PBE predicts that a (010) slab of LiSbSe₂ (P2₁/m, no. 11) (8.6 Å film) has a VBM depth below vacuum of 5.07 eV. r2SCAN predicts that a (112̄0) slab of Li₂BiNbO₆ (R3̄, no. 148) (7.9 Å film) has a VBM depth below vacuum of 7.36 eV. PBE+D3(BJ) gives a sheet of CdHgBr4 (C2/m) (1 layer) a VBM depth below vacuum of 6.98 eV. LAK gives a sheet of 1T-SnSe2 (P-3m1) (1 layer) a VBM depth below vacuum of 6.33 eV.